Calculated properties

## intermetallic NbCo$_4$Au (F$\bar{4}$3m)
DFT-r2SCAN results
colour CIELAB (L*): 80
colour CIELAB (a*): 3
colour CIELAB (b*): -2
colour CIELAB (C*): 3